Relaxed structures from a DFT study of the aqueous equilibrium [MoO4]²⁻ + C6H6O3 ⇌ [MoO3(C6H5O3)(OH)]²⁻; ligand, in any protonation state: maltolate

They can include metastable forms and fragments. Learned potentials proposed many of the starting structures.

A dissolved species (6 C, 6 H, 1 Mo and 7 O atoms, charge -2, singlet), relaxed in B3LYP-D4 in a continuum of water:
20
pbc="F F F"
Mo -0.427 -2.194 -1.868
C 1.971 0.36 1.965
C 0.859 0.811 1.088
O 0.472 2.095 1.325
C -0.515 2.672 0.638
C -1.195 2.018 -0.342
C -0.849 0.666 -0.654
O -1.424 -0.025 -1.547
C 0.231 0.056 0.114
O 0.547 -1.189 -0.158
H 2.839 1.033 1.87
H 2.278 -0.657 1.692
H 1.661 0.364 3.024
H -0.698 3.7 0.953
H -1.997 2.523 -0.882
O -1.767 -2.52 -0.293
O -1.737 -2.581 -2.969
O 0.657 -1.224 -2.876
O 0.475 -3.675 -1.628
H -1.382 -2.235 0.547

A dissolved species (6 C, 8 H, 1 Mo and 8 O atoms, charge -2, singlet), relaxed in B3LYP-D4 in a continuum of water:
23
pbc="F F F"
Mo -1.412 -1.657 -1.264
C -0.994 -0.105 2.477
C -0.104 0.7 1.595
O 0.11 1.964 2.047
C 0.875 2.822 1.365
C 1.474 2.481 0.196
C 1.293 1.166 -0.361
O 1.817 0.817 -1.457
C 0.461 0.248 0.418
O 0.273 -0.985 -0.011
H -2.041 -0.05 2.132
H -0.697 -1.162 2.459
H -0.952 0.27 3.509
H 0.952 3.794 1.855
H 2.088 3.212 -0.331
O -0.002 -3.141 -1.31
O -1.745 0.066 -1.423
O -2.441 -2.19 0.041
O -2.132 -2.34 -2.713
O 0.492 -0.908 -3.049
H 0.732 -2.905 -0.724
H 0.932 -1.77 -3.009
H 1.021 -0.326 -2.442

A dissolved species (6 C, 6 H, 1 Mo and 7 O atoms, charge -2, singlet), relaxed in B3LYP-D4 in a continuum of water:
20
pbc="F F F"
Mo 0.064 -1.396 -3.134
C -0.115 2.404 3.036
C -0.051 1.305 2.032
O 0.194 0.091 2.605
C 0.293 -1.018 1.88
C 0.156 -1.002 0.524
C -0.104 0.226 -0.163
O -0.243 0.311 -1.424
C -0.214 1.453 0.652
O -0.448 2.592 0.081
H -0.924 2.227 3.766
H -0.298 3.363 2.537
H 0.829 2.477 3.603
H 0.489 -1.904 2.484
H 0.245 -1.935 -0.031
O -0.358 -0.001 -4.102
O 1.655 -1.453 -2.409
O -1.26 -2.157 -2.278
O 0.413 -2.709 -4.524
H -0.323 -2.876 -5.135

A dissolved species with 12 outer waters (6 C, 30 H, 1 Mo and 19 O atoms, charge -2, singlet), relaxed in B3LYP-D4 in a continuum of water:
56
pbc="F F F"
Mo -0.64 -1.153 -0.889
C 2.07 1.427 2.648
C 0.997 1.912 1.741
O 0.817 3.259 1.769
C -0.1 3.867 1.016
C -0.908 3.184 0.159
C -0.771 1.766 0.064
O -1.437 1.033 -0.728
C 0.208 1.129 0.925
O 0.29 -0.187 0.865
H 2.932 2.11 2.621
H 2.393 0.423 2.345
H 1.713 1.373 3.692
H -0.112 4.947 1.164
H -1.64 3.715 -0.45
O -2.114 -1.337 0.577
O -1.864 -1.429 -2.101
O 0.655 -0.338 -1.8
O 0.074 -2.717 -0.543
H -1.808 -1.044 1.447
O 3.747 -2.173 0.737
H 2.928 -2.56 1.133
H 3.463 -1.351 0.268
O 4.977 -1.13 2.978
H 4.541 -1.502 2.172
H 4.397 -0.403 3.251
O -4.682 1.645 -1.691
H -4.126 1.257 -2.418
H -5.57 1.72 -2.069
O -1.337 2.63 -4.043
H -1.116 2.74 -4.98
H -0.468 2.476 -3.59
O 1.486 -3.403 1.724
H 1.083 -2.806 2.394
H 0.944 -3.236 0.918
O 0.205 -1.452 3.241
H 0.77 -0.962 3.858
H 0.246 -0.936 2.394
O 1.014 2.139 -2.764
H 0.875 1.23 -2.384
H 1.097 2.72 -1.993
O -4.639 -0.37 0.288
H -4.631 0.333 -0.396
H -3.702 -0.683 0.358
O 3.106 0.071 -0.715
H 3.004 0.847 -0.145
H 2.203 -0.076 -1.099
O -3.089 0.539 -3.594
H -2.418 1.242 -3.764
H -2.619 -0.163 -3.087
O -3.052 -3.848 0.769
H -2.71 -2.914 0.702
H -3.997 -3.748 0.952
O 2.54 -3.466 -1.65
H 3.129 -3.13 -0.948
H 1.646 -3.216 -1.328

A dissolved species with 12 outer waters (6 C, 30 H, 1 Mo and 19 O atoms, charge -2, singlet), relaxed in B3LYP-D4 in a continuum of water:
56
pbc="F F F"
Mo 0.397 -0.058 -1.332
C 2.678 2.31 2.635
C 1.438 2.667 1.899
O 0.836 3.798 2.357
C -0.283 4.277 1.814
C -0.899 3.669 0.763
C -0.328 2.478 0.226
O -0.81 1.826 -0.751
C 0.892 1.977 0.835
O 1.407 0.883 0.32
H 3.439 3.1 2.52
H 3.086 1.367 2.253
H 2.471 2.2 3.712
H -0.629 5.187 2.305
H -1.813 4.089 0.342
O -0.721 -0.722 0.34
O -0.984 -0.497 -2.327
O 1.29 1.071 -2.374
O 1.449 -1.461 -1.287
H -0.163 -0.768 1.135
O -2.145 -2.991 -2.615
H -1.7 -2.112 -2.584
H -3.097 -2.772 -2.488
O 4.117 -1.002 -0.725
H 4.162 -0.065 -1.023
H 3.189 -1.253 -0.939
O -3.583 0.389 -1.894
H -3.533 0.399 -0.908
H -2.669 0.127 -2.15
O 3.994 -1.215 2.057
H 4.055 -1.109 1.08
H 3.037 -1.339 2.231
O 1.107 -3.568 0.444
H 1.31 -2.872 -0.226
H 0.131 -3.657 0.367
O -1.665 -3.188 0.128
H -1.806 -3.278 -0.844
H -1.325 -2.245 0.217
O -3.21 0.107 0.846
H -3.674 -0.747 0.956
H -2.257 -0.159 0.699
O -4.754 -2.127 -1.987
H -4.715 -2.354 -1.033
H -4.422 -1.196 -2.015
O 3.868 1.625 -1.664
H 4.353 1.806 -2.482
H 2.935 1.456 -1.952
O 1.215 -1.668 2.434
H 1.162 -2.428 1.801
H 0.962 -2.035 3.293
O 1.187 3.805 -2.557
H 2.01 4.083 -2.129
H 1.195 2.82 -2.481
O -4.233 -2.566 0.749
H -4.648 -3.153 1.398
H -3.309 -2.909 0.614

A dissolved species with 12 outer waters (6 C, 32 H, 1 Mo and 20 O atoms, charge -2, singlet), relaxed in B3LYP-D4 in a continuum of water:
59
pbc="F F F"
Mo -0.497 -1.141 -0.502
C -1.538 0.528 3.181
C -0.84 1.564 2.375
O -1.166 2.834 2.714
C -0.621 3.882 2.091
C 0.291 3.731 1.097
C 0.704 2.419 0.687
O 1.565 2.239 -0.23
C 0.086 1.302 1.384
O 0.43 0.055 1.084
H -2.499 0.913 3.548
H -1.707 -0.372 2.577
H -0.926 0.236 4.052
H -0.991 4.834 2.471
H 0.715 4.611 0.611
O 1.163 -2.249 0.131
O -1.307 0.366 -0.944
O -1.668 -1.941 0.505
O -0.496 -2.057 -1.995
O 1.385 0.017 -1.646
H 1.566 -1.902 0.943
H 2.18 -0.555 -1.645
H 1.568 0.801 -1.058
O -1.569 2.727 -2.248
H -0.673 3.11 -2.366
H -1.418 1.857 -1.801
O 1.64 -1.287 3.136
H 1.126 -0.772 2.471
H 1.131 -2.113 3.28
O 0.6 -4.71 0.954
H 0.818 -3.809 0.573
H 1.392 -5.246 0.805
O -1.104 -0.628 -4.326
H -0.443 0.095 -4.315
H -0.895 -1.151 -3.52
O -3.141 3.953 -0.419
H -2.573 4.426 0.206
H -2.517 3.585 -1.1
O 2.484 -4.028 -3.581
H 3.3 -4.498 -3.809
H 2.754 -3.384 -2.884
O -2.427 -3.096 2.908
H -2.232 -2.663 2.047
H -1.537 -3.357 3.228
O -3.565 1.26 0.395
H -2.763 0.888 -0.036
H -3.496 2.22 0.205
O 0.256 -3.732 3.464
H 0.432 -4.197 2.603
H 0.555 -4.337 4.159
O 3.099 -2.181 -1.622
H 2.404 -2.307 -0.903
H 3.957 -2.251 -1.178
O 1.058 1.212 -4.087
H 1.007 2.143 -3.8
H 1.228 0.736 -3.237
O 1.069 3.622 -2.513
H 1.283 4.566 -2.469
H 1.362 3.233 -1.651

A dissolved species with 12 outer waters (6 C, 32 H, 1 Mo and 20 O atoms, charge -2, singlet), relaxed in B3LYP-D4 in a continuum of water:
59
pbc="F F F"
Mo -0.163 -0.807 0.46
C 0.272 1.038 4.072
C 1.311 1.595 3.164
O 1.711 2.852 3.495
C 2.625 3.503 2.767
C 3.203 2.947 1.673
C 2.838 1.621 1.248
O 3.343 1.075 0.228
C 1.84 0.939 2.072
O 1.471 -0.295 1.767
H -0.736 1.207 3.66
H 0.404 -0.046 4.183
H 0.328 1.519 5.058
H 2.834 4.5 3.156
H 3.944 3.513 1.106
O 0.817 -2.572 0.86
O -0.194 0.924 0.08
O -1.389 -0.946 1.701
O -0.898 -1.55 -0.958
O 1.765 -0.641 -1.091
H 1.443 -2.436 1.587
H 2.194 -1.512 -1.198
H 2.413 -0.069 -0.601
O -3.387 -3.93 -1.551
H -3.581 -3.318 -2.301
H -4.15 -4.526 -1.52
O -1.485 2.974 1.18
H -0.944 2.238 0.781
H -1.791 3.504 0.429
O 0.192 -3.174 -2.897
H -0.268 -2.63 -2.215
H 1.029 -3.412 -2.448
O 0.199 -1.167 -4.798
H 0.345 -1.903 -4.156
H 0.823 -0.452 -4.535
O -3.22 1.044 2.312
H -2.613 0.292 2.133
H -2.735 1.809 1.938
O 2.329 -3.41 -1.13
H 3.07 -3.955 -0.832
H 1.773 -3.21 -0.317
O 1.738 1.032 -3.989
H 1.844 1.668 -4.712
H 1.036 1.423 -3.405
O -0.331 1.934 -2.43
H -0.194 1.625 -1.5
H -0.987 1.288 -2.773
O -1.892 -0.317 -3.187
H -1.212 -0.59 -3.852
H -1.567 -0.731 -2.35
O -3.88 -2.151 -3.628
H -3.676 -2.574 -4.476
H -3.182 -1.456 -3.517
O -0.879 4.448 3.443
H -1.051 3.914 2.634
H -0.033 4.106 3.771
O -1.156 -2.523 3.943
H -1.234 -1.959 3.139
H -0.305 -2.269 4.329
